* Co2In3 (P-3m1): WC volume 17.4 Å³/atom
* lithium hexafluoroniobate (LiNbF6) (R-3): DFT (LDA) calculated VBM–CBM gap 5.43 eV
* GaLiPtZr (F-43m): DFT-r2SCAN m_e* 1.85 m₀
* BaPb2Te3 (P-3m1): DFT-PBEsol hole effective mass (harmonic mean over directions) 0.337 m₀
* AuHf3 (P4/mmm): DFT-PBEsol near-Fermi-level density of states (DOS, window half-width ≈ 0.2 eV) 0.805 states/eV per atom, average electron speed at the Fermi level 2.891 10⁵ m/s
* Cd3S2Se4Zn3 (P3m1): DFT-PBEsol ΔH_f -0.61 eV per atom
* CdO4SnZn2 (Imm2): rev-vdW-DF2 crystallographic density D_x 5.477 g/cm³, mean nearest-neighbour distance 2.066 angstrom, a-axis lattice constant 5.647 angstrom, cell length b 5.690 angstrom, unit-cell edge length c 8.037 angstrom, average of the 4 shortest interatomic distances from the Cd site 2.250 angstrom
* CdLaPb (P63mc): DFT-HSE06 (remark: doubtful) near-Fermi-level density of states (DOS, window half-width ≈ 0.2 eV) 0.545 states/eV per atom
* BiCa2Mg2P2SbSr2 (Cm): DFT-HSE06 (remark: doubtful: it includes the strain energy of another functional's geometry) ΔH_f -1.06 eV per atom
* InSb (Pmna), +3% uniaxial strain along [001]: DFT-PBEsol near-Fermi-level density of states (DOS, window half-width ≈ 0.4 eV) 0.532 states/eV per atom, uniaxial normal stress (compression negative) 2.094 GPa
* Cr3Mn2RuV2 (Pmmm): MACE-MPA-0 (machine-learned potential) volume 12.6 Å³/atom
* CuCl2, sheet, +2.4% uniaxial strain in its plane, at right angles to a shortest lattice vector: HSE03 (remark: doubtful: this k-mesh is coarse for a metal) EA 5.58 eV
* ordered Sn0.5Ge0.5AlP2 (Fmm2): DFT-PBEsol volume 20.7 Å³/atom
* Ru6Si5Zr (Cmmm): PET-OMat-S (machine-learned potential) volume 13.4 Å³/atom
* CoMnNi3Pt4 (Imm2): DFT-HSE06 calculated VBM–CBM gap 0.00 eV
* ordered Hg0.5Cd0.5Se0.5Te0.5 (P-4m2), Pmm2 site ordering, fraction of unlike pairs = 33%: SOGGA volume 31.0 Å³/atom
* CaS3Sn (Cmcm), at the lattice parameters of SrSnS3: HSE12+SOC calculated VBM–CBM gap 1.52 eV [observed: CaS3Sn (orthorhombic, Pnma): band gap = 1.72 eV (film)]
* AuIO2Pb2 (R-3m): AM05 (remark: doubtful: it includes the strain energy of another functional's geometry) ΔH_f -0.66 eV per atom
* TiFeCo4 (F-43m): PET-OMat-S (machine-learned potential) polycrystalline P-wave velocity 5.795 km/s, transverse wave speed c_T in a polycrystalline solid 2.955 km/s, elastic Debye temperature θ_D 429.5 K
* CaCu3O4 (Cmmm), -1.5% [010] uniaxial strain, lateral dimensions fixed: DFT-r2SCAN maximum local spin moment 0.570 μ_B, elastic strain energy 3.357 meV per atom, uniaxial normal stress (compression negative) -6.037 GPa
* CuF4Ga (P-43m), external pressure of 4 GPa: MS2 near-Fermi-level density of states (DOS, window half-width ≈ 0.2 eV) 1.325 states/eV per atom
* Cu2HgSe4Si (I-42m): MACE-MPA-0 (machine-learned potential) (remark: without LO-TO splitting) top zone-centre optical mode 365 cm-1
* Ba3OS4Si (R3m), external pressure of 2 GPa: DD-PBE0 calculated lowest direct band-gap energy E_dir 4.454 eV
* Cd5SSe5Zn (P3m1), (0001)-plane biaxial strain: -3%, cell clamped out of plane: DFT-r2SCAN m_e* 0.12 m₀
* N5Nb6O (I4/mmm): PBEsol+DMFT highest long-lived on-site d-electron moment in the paramagnetic (PM) phase 0.107 μ_B, max. instantaneous d moment 1.620 μ_B, quasiparticle mass enhancement 1.103
* niobium tin carbide MAX phase: PET-OMat-S (machine-learned potential) ΔH_f -0.46 eV per atom
* MnV4 (I4/m): r2SCAN+rVV10 volume 12.5 Å³/atom
* GaSc3 (I4/mmm): TPSS calculated VBM–CBM gap 0.00 eV
* InAl7N2P6 (Pmm2): PET-OMAD-S (machine-learned potential) G_VRH 45.36 GPa, polycrystalline Young's modulus (Hill) 116.7 GPa, Poisson's ratio (Voigt–Reuss–Hill average) 0.286, empirical Vickers hardness estimate 6.850 GPa, polycrystalline P-wave velocity 7.122 km/s, transverse wave speed c_T in a polycrystalline solid 3.898 km/s
* SbSc5 (Cmmm), external pressure of 0.5 GPa: DFT-r2SCAN longest center-to-vertex distance in the Sb coordination polyhedron 3.300 angstrom, volume change -0.763 %
* Cu4Pt3 (R3m): DFT-r2SCAN volume 13.4 Å³/atom
* CsGaBr6 (P1): HSEsol (remark: doubtful) m_e* 2.28 m₀